DFT results

With r²SCAN, we obtain for BaO$_{12}$P$_{4}$Tl$_{2}$ (I$\bar{4}$) a mean Bader charge (Tl) of 0.86 e, a mean Bader charge (Ba) of 1.71 e, a mean Bader charge (P) of 3.85 e and a mean Bader charge (O) of -1.57 e.